Calculated properties

We ran rev-vdW-DF2//r²SCAN+rVV10 on the reaction C-H* + HfCl4 → C-HfCl3* + HCl (ligand exchange on a hydrogen-ended surface) on diamond(111), with one H on each top C atom (0.88 nm² simulation cell) (remark: not checked against measurements) and found that its barrier height referenced to the adsorbed state is 3.63 eV, its apparent activation energy (TS relative to the separated reactants) is 3.29 eV, its Eb,rev referenced to the adsorbed products is 1.09 eV and its overall reaction barrier, maximum energy rise from any state to a subsequent state, including product desorption is 3.63 eV.

We ran DFT (PBEsol) on Pca21-phase Hf0.5Zr0.5O2 doped with 3.12% La and 3.12% Gd (cation-site basis) and containing 1.56% compensating O vacancies (O-site basis) (zero stress, single Hf15Zr15LaGdO63 SQS, single domain, axis 1 ∥ long axis, axis 3 ∥ P (fluorite reference)) (remark: not checked against measurements) and found that its piezoelectric constant e33 is -1.50 C m⁻², its piezoelectric constant e31 is -1.37 C m⁻², its piezoelectric constant e32 is -1.67 C m⁻², its piezoelectric constant e15 is -0.21 C m⁻² and its piezoelectric constant e24 is 0.68 C m⁻².

When an M-phase (P21/c) HfO2 (001) film with 7 layers of metal ions and vacuum on both sides (before adsorption) is calculated with r²SCAN+rVV10 (remark: not checked against measurements), the effective CN in cation plane 1, numbered from the surface inward and averaged over both faces is 4.9, the effective CN in cation plane 2, numbered from the surface inward and averaged over both faces is 6.4, the effective CN in cation plane 3, numbered from the surface inward and averaged over both faces is 6.6 and the effective CN in cation plane 4, numbered from the surface inward and averaged over both faces is 6.7.

We ran DFT (PBEsol) on vacancy-compensated Ba-doped Pca2₁ ZrO2, Ba on 3.12% of cation sites and vacancies on 1.56% of O sites (uniform cation-plane-crossing switching path through Pbcm (oxygen crosses), (001) film, ε_biax = +2%, one quasirandom Zr31BaO63 cell) (remark: the same calculation in r2SCAN+rVV10 missed its lab check; real films switch at far lower fields) and found that its forward-switching intrinsic Ec, from the steepest gradient of the energy–polarization path is 14.3 MV/cm and its intrinsic coercive field from the maximum slope of the switching path, backward is 14.3 MV/cm.

When an O atom (bonded to 2 In and 2 Zn; 3.49 Å from the defect) at an O vacancy holding one H (charge +1; as H on metal; the missing O was bonded to 3 In and 1 Zn; nearest metals In at 2.1 Å, In at 2.2 Å, Zn at 2.4 Å, In at 2.8 Å and In at 3.4 Å) in amorphous In-Ga-Zn oxide (In:Ga:Zn = 10:1:1) is calculated with HSE06 on r²SCAN geometries (remark: such values missed their lab check; a learned potential made the glass), the oxygen-17 quadrupolar coupling C_Q is 1.98 MHz.

We ran r2SCAN meta-GGA on a Si dangling bond (backed by two N and one O) near the interface of SiO2 on Si3N4 (0.7 Å into the amorphous Si3N4 from interface 2) (remark: one site in one model; its depth differs with its charge; the same calculation in HSE06 missed its lab check) and found that its disproportionation energy U_eff for 2 D^q → D^(q+1) + D^(q−1), q = 0 is 0.49 eV.

We ran DFT (PBEsol) on the band of the antisymmetric C-H stretch of CH3 bonded to C (the higher in wavenumber of 2 such; 2 modes per cell) at the reacting site after the step O-H* + Hf(MeCp)2Me(OMe) → O-Hf(MeCp)2(OMe)* + CH4 on α-cristobalite SiO2(101) with 4.9 single silanols per nm² (1.6 nm² cell) (remark: not checked against measurements; the product may have lower forms) and found that its IR intensity per cell from the dynamic dipole normal to the surface is 0.7 km/mol.

When hydrogen at an interstitial site near the junction of orthorhombic-phase Hf0.5Zr0.5O2(100) and amorphous SiO2 (4.1 Å into the orthorhombic Hf0.5Zr0.5O2 from interface 1, bonded to 1 O at charge +1, bonded to 1 Hf + 1 Zr at charge -1, Fermi level at the VBM of orthorhombic Hf0.5Zr0.5O2, against H2 molecules) is calculated with r2SCAN meta-GGA (remark: one site in one model; the H stays a proton, with its electrons on the stack's own atoms; not checked against measurements), the E^f (q = 0) is 2.41 eV.

When the (211) surface of NiAl (space group Pm-3m) is calculated with optB88-vdW//rev-vdW-DF2 (remark: not checked against measurements), the surface energy is 1.95 J m-2.

When a S dopant on an O site (S(O)) in wurtzite beryllium monoxide (zero net charge) is calculated with HSE06 hybrid DFT, the minimum principal value of the onsite force-constant tensor Φii of the sulfur atom is 26.9 eV/Å², the on-site force constant of S along the intermediate principal axis is 26.9 eV/Å² and the on-site force constant of S along the stiffest direction is 27.0 eV/Å².

When vacancy-mediated migration of Si in cubic copper (Cu) (space group Fm-3m, #225) (occupying the Cu lattice site, associated with a missing Cu atom) is calculated with r2SCAN meta-GGA, the Bader charge of Si in the lowest-energy configuration is 0.12 e, the magnetic moment of Si in the lowest-energy state is 0.0 μ_B, the defect-induced volume change upon relaxation, lowest-energy state is -3.2 Å³ and the minimum Si-Cu distance in the ground state is 2.48 Å.

We ran ωB97M-V//ωB97X-D3(BJ) on gaseous IrO2Br2⁻ (anion of: dibromodioxoiridium) and found that its ground-state spin multiplicity (2S + 1) is 1.

We ran LAK with a full core hole on r²SCAN geometries on an O atom (of a hydroxyl; neighbours Zn at 2.09 Å (which has 4 O), In at 2.32 Å (6 O), In at 2.39 Å (5 O); H at 0.968 Å; 0.97 Å from the defect) at interstitial H (charge +1; as a hydroxyl; nearest metals Zn at 2.6 Å, In at 2.7 Å, In at 2.7 Å, In at 2.9 Å and Zn at 2.9 Å) in In-Ga-Zn oxide (amorphous, 5:1:6 metal atomic ratio) (remark: such values missed their lab check; a learned potential made the glass) and found that its change in oxygen K-edge X-ray absorption onset energy from that of the same atom without the defect is 1.60 eV and its shift of the intensity-weighted mean energy of the O K-edge absorption vs. the same atom with the defect absent is 0.71 eV.

When the first transition state in the aqueous oxidation of the Si-Si bond of SiH2(OH)-Si(SiH3)2GeH3 (a cluster model of SiGe) by H2O2 (3 further explicit waters, etchant at 1 mol/L, multistep oxidation; at this point: Si-O forms and H transfer) is calculated with B3LYP-D4/C-PCM, the d(Si–Si) for the bond to the leaving group is 2.363 Å, the imag. freq. (abs. value) is 388 cm-1, the d(Si–O) of the forming bond is 1.993 Å and the angle between the forming bond and the leaving-group bond is 86 °.

We ran ωB97M-V//ωB97X-D3(BJ) on the reaction RuOF4(g) + e⁻ → RuOF3(g) + F⁻(g) (remark: not checked against measurements) and found that its thermodynamic threshold energy at 0 K is -0.57 eV.

We ran r²SCAN+rVV10 on the band of the S-C stretch of CH2 bonded to C and S (mixed with the skeletal bend at Ru bonded to 9 Ru and S; one mode per cell) at the reacting site after the step EtSH → SEt* + H* (EtSH dissociates at a bond to H) on pristine Ru(0001) slab (slab model with a cell area of 1.0 nm²) (remark: such values missed their lab check in r2SCAN+rVV10; the product may have lower forms) and found that its vibrational frequency in the harmonic approximation is 632 cm-1 and its harmonic frequency ω of the deuterated analog (D for H) is 601 cm-1.